Computed values

r2SCAN gives orthorhombic CaInGaSn (space group Pmmm) a reflectance (λ = 450 nm) of 76 %, a reflectance (λ = 550 nm) of 77 %, a reflectance (λ = 633 nm) of 79 % and a reflectance (λ = 650 nm) of 79 %.
r²SCAN+rVV10 shifted to the HSE06 gap gives Na2MgZnSb2 (space group Ibam) a n (E ∥ a, λ = 589 nm) of 3.83, a b-axis refractive index at 589 nm of 3.46 and an index of refraction along c at a wavelength of 589 nm of 4.00.
r2SCAN predicts that Ca2YPt7P3 (space group I-4m2) has a CIELAB lightness L* of 78, an a* (CIELAB colour) of -2, a CIELAB yellow-blue coordinate b* of 6 and a C*ab of 6.
r2SCAN predicts that rhombohedral Sr2Mg15Al2 (space group R-3m) has a mean Bader basin volume V_Bader of Sr of 23.4 Å³, a mean Bader basin volume V_Bader of Mg of 14.9 Å³ and a mean Bader basin volume V_Bader of Al of 39.3 Å³.
r²SCAN+rVV10 predicts that monoclinic RbTaS3 (space group P2_1/m) has an energy separation between the two highest valence bands of 0.19 eV.
r2SCAN gives IrPtGe2 (space group P21/m) a plasma frequency ωp of 3.95 eV, an RMS Fermi velocity of 8.23 ×10⁵ m/s, a λ × ρ0 of 26.6 ×10⁻¹⁶ Ω m², a lowest plasma frequency ωp of 2.81 eV, a highest plasma frequency ωp in any direction of 5.32 eV and a ρ × λ (best axis) of 14.7 ×10⁻¹⁶ Ω m².
r2SCAN predicts that cubic Ba3Co4Ge4 (space group I-43m) has a mean atoms-in-molecules (AIM) charge on Ba of 1.16 e, a mean atoms-in-molecules (AIM) charge on Co of -0.13 e and a mean atoms-in-molecules (AIM) charge on Ge of -0.74 e.
r²SCAN+rVV10 predicts that gamma-glycine (C2H5O2N) (space group P31) has an elastic tensor component C11 of 43.6 GPa, an elastic tensor component C12 of 25.1 GPa, an elastic tensor component C13 of 17.4 GPa, an elastic tensor component C33 of 89.1 GPa, an elastic tensor component C44 of 17.5 GPa and an elastic tensor component C14 of 1.0 GPa.